Computed values

[r²SCAN] self-trapped holes (a peroxide at charge +2) in amorphous Ga-Zn oxide (Ga:Zn = 1:1), on atoms within a few Å of an O site at the top of the valence band, originally bonded to Zn at 1.90 Å, Zn at 1.91 Å, Zn at 1.93 Å, Fermi level at the conduction band minimum, against the perfect film (remark: a learned potential made the glass; not checked against measurements, and a related check on crystals missed; one site in one model; the holes would rather be in the valence band): formation energy in charge state +2 = 3.90 eV
[LAK on r2SCAN geometries] 4H-SiC (P63mc) with Ga on 2.08% of the Si sites (1.0×10²¹ cm⁻³), periodic array of neutral dopants, site beside 4 C (hexagonal), at the undoped r2SCAN lattice, site symmetry 3m, no spin-orbit coupling (remark: the same calculation in HSE06 missed its lab check; another form is close in energy, and other methods may prefer it): plasma effective mass of holes (undoped host, rigid bands, same carrier density) = 1.07 m₀, unscreened Drude plasma frequency of the pure host with equivalent rigid-band hole doping = 1.14 eV
[PBEsol] Cu [Fm-3m], interstitial He at the 1/2⟨110⟩ edge dislocation, Burgers vector 1/2⟨110⟩, line along ⟨112⟩, glide plane (111), one defect per 8.7 Å of line: nearest-neighbor distance of He in the bulk = 1.82 Å, Lowdin charge of He, bulk = 0.08 e
[r2SCAN+rVV10] Si2N2O with an amorphous structure, reaction Si-N + H2 → Si-H + H-N of one molecule with one Si-N bond, at one 1.88 Å bond picked for a low transition state and for a low product, with the attacked Si bonded to 4 N, and the leaving N to 3 Si at angles of 89° and 156° to the bond (remark: a learned potential made the glass): zero-point contribution to the precursor-state energy (referenced to the gas-phase molecule and pristine glass) = 0.17 eV, ΔE_ZPE at the TS (vs. free gas + empty glass) = 0.16 eV, ZPE-corrected minus uncorrected reaction energy (both measured from the free gas and the empty glass) = 0.31 eV
[PBEsol ΔSCF on r2SCAN+rVV10 geometries] bare β-Ga2O3(010), surface Ga atom (bonded to 3 O; 0.4 Å below the surface's top heavy atom; one of 4 alike) (remark: its lab check passed, but had no case like this; the surface is metastable, as it has a lower form): ΔEB(Ga 2p3/2) relative to the substrate line = 0.50 eV
[HISS] interstitial H in amorphous In-Ga-Zn oxide (In:Ga:Zn = 1:4:1), mean over sites (remark: a learned potential made the glass; leaves out levels buried in the valence band, so may be too shallow): EKS(H, occupied) − EC at charge state -1 = -3.30 eV
[HISS + transition-state theory with r2SCAN prefactors] interstitial H in amorphous In-Ga-Zn oxide (In:Ga:Zn = 1:3:2), 168-atom sample no. 3 (remark: a learned potential made the glass; the activation energy is too high, to judge by measurements; the highest saddle's energy is only estimated): log10 of the defect diffusion coefficient in cm²/s for charge state +1 at 100 °C = -25.6, log10 of the defect diffusion coefficient in cm²/s for charge state +1 at 200 °C = -20.5, log10 of the defect diffusion coefficient in cm²/s for charge state +1 at 300 °C = -17.1, log10 of the defect diffusion coefficient in cm²/s for charge state +1 at 400 °C = -14.8
[HSE06 on r2SCAN+rVV10 geometries] h-BN-like Al0.83Sc0.17N with 2.08% Y substitution on the cation sublattice, layers constrained to be planar, stress-free, one quasi-random Al39Sc8YN48 cell (remark: this method missed its lab check): calculated bandgap (counting any defect levels) = 3.44 eV
[r2SCAN+rVV10] Mo(110) (clean surface), MoO2Cl2 adsorbed on a full inhibitor layer of benzenethiol (bound by PhSH → C6H5* + S* + ½ H2; 2.0 per nm²), less one molecule per cell,, 1.54 nm² cell (remark: not checked against measurements): ΔE_ads for the molecularly adsorbed state (negative = stable) = -5.34 eV
[HSE06 on r2SCAN geometries] InGaZnO4 (amorphous, quench rate = 3 K/ps), Zn atom (neighbours O at 1.95, 1.95, 1.96 and 2.00 Å; nearest metal In at 3.00 Å; 4.76 Å from the defect) at an O vacancy (charge +1; the missing O was bonded to 2 Ga and 1 Zn; nearest metals Ga at 1.8 Å, Zn at 2.0 Å, Ga at 2.6 Å, Ga at 3.0 Å and Zn at 3.5 Å) (remark: a learned potential made the glass; this form is never the stable one in HSE06): Ns↑ − Ns↓ in the atom's PAW sphere = 0.003 electrons, p-electron spin moment of the atom within its PAW sphere = 0.002 electrons, d-projected spin population within the atomic PAW sphere = 0.002 electrons
[r2SCAN+rVV10] a 5-layer stack of MoS2 in AbA CaC AbA BcB CaC stacking, sites lettered from the bottom, anions in capitals: distance between neighboring atomic planes at the interface of layers 1 and 2 from the bottom = 3.103 Å, distance between neighboring atomic planes at the interface of layers 2 and 3 from the bottom = 3.094 Å, distance between neighboring atomic planes at the interface of layers 3 and 4 from the bottom = 3.093 Å, distance between neighboring atomic planes at the interface of layers 4 and 5 from the bottom = 3.102 Å
[LC-ωPBE-D3(BJ)/SMD//B3LYP-D4] cleavage of the Si–N bond of the silicon nitride cluster model Si(NH2)3-NH2 by H3PO4 in aqueous solution, 3 further explicit waters, etchant at 1 mol/L, associative path (remark: this method missed its lab check; ωB97M-V's Si-N barriers are far below those from measured etch rates): ΔG‡(25 °C, largest rise from reactants or any earlier minimum) = 40.1 kJ/mol, log10 of the Eyring rate constant per bond (s⁻¹) at 25 °C and 1 M etchant = 5.8
[r2SCAN+rVV10] wurtzite CoO(0001) with 5.7 bridging OH per nm² (a model of cobalt's native oxide), bis(ethylcyclopentadienyl)ruthenium adsorbed on a full inhibitor layer of butanethiol (bound by BuSH + OH* → C4H9S* + H2O; 5.7 per nm²), less one molecule per cell,, 1.40 nm² cell (remark: not checked against measurements): ΔE_ads for the molecularly adsorbed state (negative = stable) = -0.61 eV
[LDA on r2SCAN+rVV10 geometries] Ce substituting for Hf at the 180° domain wall on (010) in ferroelectric orthorhombic (Pca2_1) HfO2, with the tetragonal pattern kept and the polar layers in register, charge 0, defect at (0, 0, 0) of the non-polar parent's cell, one defect per 53 Å² of wall (remark: not checked against measurements): trapping energy of the defect at the domain wall, positive if attractive = 0.292 eV, defect energy offset between the two domains, magnitude = 0.002 eV
[HSE06-D3(BJ) on r2SCAN+rVV10 geometries] unsupported single-layer h-BN containing one B monovacancy (V_B) with a single Ar atom on it, at the transition state for passing through: net spin moment = 1 Bohr magnetons, size of the largest atomic moment that opposes the main one (in its PAW sphere) = 0.60 μB, size of the largest atomic moment (in its PAW sphere) = 0.62 μB, calculated HOMO–LUMO gap at the Γ point in a periodic sheet of 71 atoms = 3.68 eV
[scalar-relativistic MP2] single gas-phase pair of neutral B and Rb atoms, lowest electronic state found, relative to the separate atoms (remark: not checked against measurements): interatomic potential at 0.4 Å = 811.2 eV, interatomic potential at 0.45 Å = 590.1 eV, interatomic potential at 0.5 Å = 439.6 eV, interatomic potential at 0.6 Å = 261.3 eV, interatomic potential at 0.7 Å = 165.8 eV, interatomic potential at 0.8 Å = 107.9 eV
[rev-vdW-DF2] CO/c-TaN(100), clean surface, distorted, coverage 0.65 per nm², intact (remark: the same calculation in r2SCAN+rVV10 missed its lab check; the thin slab distorts; the surface is metastable, as it has a lower form; at best metastable, as a reacted form is lower in r2SCAN+rVV10; a bond of the surface opens): adsorption energy (negative if bound) = -2.60 eV
[optB88-vdW//rev-vdW-DF2] surface step Al(CH3)3F* + RuF4* → Al(CH3)2F* + Ru(CH3)F4* on the aluminum-terminated (100) face of RuAl (remark: this method puts whole depositions too far uphill): ΔE of reaction with adsorbates at infinite separation = 0.06 eV
[HSE06 ΔSCF on r2SCAN+rVV10 geometries] (101) surface of α-cristobalite SiO2 bearing 2.4 trimethylsiloxy and 2.4 OH groups per square nanometer, F atom (in C5H2F6O2; bonded to C; one of 6 alike) of reacted hexafluoroacetylacetone (enol) (turned into C6H5F6O2 (with CH3 from the slab, on Si)), coverage 0.61 per nm² (remark: its lab check passed, but had no case like this; one of several forms of this termination; other products may be lower): binding energy Eb of the fluorine 1s level with respect to the vacuum level of the surface without adsorbates (calibrated to one measured line) = 693.04 eV
[HSE06 on r2SCAN+rVV10 geometries] ZB GaN:Zn (Zn on 12.5% of cation sites, compensating V_N on 4.17% of N sites), stress-free, one quasi-random Ga42Zn6N46 cell (remark: not checked against measurements): energy difference from the wurtzite phase, E − E_wurtzite = 37.6 meV per formula unit
[CCSD(T)//ωB97X-D3(BJ)] dissociation of an isolated SiClBr2I molecule into SiClBr2 and I⁻ upon capture of a free electron (remark: not checked against measurements): thermodynamic threshold (T = 0 K) = 0.03 eV
[ωB97M-V//ωB97X-D3(BJ)] gas-phase dissociation TiCp2Me⁺ → TiCp2 + CH3⁺ (remark: not checked against measurements): dissociation energy at 0 K = 5.44 eV
[r2SCAN ΔSCF on r2SCAN+rVV10 geometries] hydroxylated α-Al2O3(0001) slab carrying 15.3 bridging OH groups per square nanometer of surface, surface O atom (bonded to H and 2 Al, and to C of the adsorbate; donating 2 H bonds to O; level with the adsorbate-free surface's top heavy atom) beside intact adsorbed CH2, coverage 0.73 per nm² (remark: at best metastable, as a reacted form is lower): binding energy Eb of the oxygen 1s level with respect to the vacuum level of the surface without adsorbates (calibrated to one measured line) = 537.18 eV, ΔEB(O 1s) relative to the substrate line = 2.94 eV, initial-state term of ΔEB(O 1s) relative to the substrate line = 2.52 eV, core-hole screening contribution to the O 1s BE shift relative to the substrate signal = 0.42 eV
[transition-state theory on PBE0-D3(BJ)] gas-phase reaction BEt3 + NH3 → BEt2(NH2) + C2H6 (remark: not checked against measurements; the barrier from the reactants' complex may be much higher): log10 of the reaction frequency per molecule (s⁻¹) in 100 Pa of co-reactant at 200 °C = -6.5, log10 of the reaction frequency per molecule (s⁻¹) in 100 Pa of co-reactant at 300 °C = -4.9, log10 of the reaction frequency per molecule (s⁻¹) in 100 Pa of co-reactant at 400 °C = -3.8